First-principles data

| crystal | symmetry | system | method | remark | result | experimental value |
|---|---|---|---|---|---|---|
| CsSbS₂ | R3m | - | DFT (PBEsol) | - | E_form -0.70 eV atom⁻¹ | - |
| MnCo2Sn | P4/mmm | - | AM05 | - | electronic density of states near the Fermi level (within about 0.4 eV) 0.626 states/eV per atom; spin polarisation near the Fermi level 25.25 %; maximum spin magnetic moment on a single atom 3.184 μB | MnCo2Sn (L2_1, Fm-3m): ordered moment = 3.6 μB (for Mn) |
| In₃BN₃P | P3m1 | +2% biaxial strain in (112̄0), no Poisson relaxation | HISS | - | theoretical minimum direct energy gap 0.385 eV; elastic strain energy 13.52 meV per atom; ⟨σ_∥⟩ (tension positive) 7.200 GPa | - |
| Ca4SSe2Te | P-4m2 | - | DFT (r2SCAN) | - | density 2.982 g/cm^3; mean nearest-neighbour distance 2.832 Å; lattice parameter a 5.149 Å; c 10.04 Å; average Ca-site bond length (4 nearest neighbors) 2.875 Å | - |
| ordered Ta₀.₅Nb₀.₅W | P2/m | - | DFT (PBEsol) | - | E_form -0.06 eV atom⁻¹ | - |
| WTi₂ | I4/mmm | - | rMS-RPBEl | - | electronic density of states near the Fermi level (within about 0.2 eV) 1.669 states/eV per atom; average Fermi velocity 2.741 10⁵ m/s | - |
| NbTi₂Si₂ | P4/mbm | under uniaxial strain of +3% in the [110] direction | hybrid DFT (HSE06) | - | cell volume per atom 15.4 Å^3/atom | - |
| CuGe₂As₃ | Cc | - | MACE-MPA-0 (machine-learned potential) | - | compression modulus 54 GPa | - |
| VHfSi₂O₇ | C2 | - | BEEF-vdW | - | E_form -2.82 eV atom⁻¹ | - |
| Al₇P₆As | R3m | - | DFT (PBEsol) | - | E_form -0.56 eV atom⁻¹ | - |
| CoGe | Pnma | (010)-plane biaxial strain: -2% | PBEsol+DMFT | - | largest lasting magnetic moment of any d shell in the paramagnetic regime 0.186 μB; max. d-shell μ_inst 1.369 μB; mass enhancement factor 1.371 | - |
| NaCl-type HfC | - | (111)-plane biaxial strain: +2% | PET-OMAD-S (machine-learned potential) | - | elastic strain energy 13.19 meV per atom; ⟨σ_∥⟩ (tension positive) 8.710 GPa | - |
| Cd2SnPbPSb3 | P1 | - | PET-OMAD-S (machine-learned potential) | - | E_form 0.07 eV atom⁻¹ | - |
| IrSc₄Mg₃ | P4/mmm | - | BEEF-vdW | - | electronic density of states near the Fermi level (within about 0.2 eV) 0.921 states/eV per atom; spin polarisation near the Fermi level 14.14 % | - |
| Ca2LaNbO6 | R3 | +1% biaxial strain in the (0001) plane | r²SCAN+rVV10 | - | elastic strain energy 2.222 meV per atom; ⟨σ_∥⟩ (tension positive) 2.493 GPa | - |
| GaW₂C | R3m | - | MACE-MPA-0 (machine-learned potential) | - | compression modulus 201 GPa | - |
| AuGeP | R3m | - | hybrid DFT (HSE06) | - | cell volume per atom 21.9 Å^3/atom | - |
| ordered TiAuCuIn₀.₅Al₀.₅ | P4̄m2 | - | BEEF-vdW | - | E_form -0.23 eV atom⁻¹ | - |
| Au₂Nb | P6/mmm | - | hybrid DFT (HSE06) | - | lowest zone-center optical phonon frequency (negative if imaginary) 55.59 cm^-1 | - |
| Ba2SeTe | R-3m | on the lattice of Pb2SeTe | DFT (r2SCAN) | - | lowest zone-center optical phonon frequency (negative if imaginary) 107.7 cm^-1; average electronic part of the relative permittivity 6.090; directionally averaged long-wavelength refractive index 2.468 | - |
| Cr2In | I4/mmm | - | PBEsol+DMFT | - | largest lasting magnetic moment of any d shell in the paramagnetic regime 0.396 μB; max. d-shell μ_inst 2.050 μB; mass enhancement factor 1.459 | - |
| Sb3GaAlAs5 | Cm | - | DFT (LDA) | - | cell volume per atom 22.3 Å^3/atom | - |
| PtZr₂HfS₈ | C2/m | - | DFT (PBEsol) | - | Θ_D (elastic) 259.1 K | - |
| Al₂PtMo | P4/mmm | (001)-plane biaxial strain: -2% | hybrid DFT (HSE06) | without LO-TO splitting | highest optical phonon frequency at Γ 361 cm^-1 | - |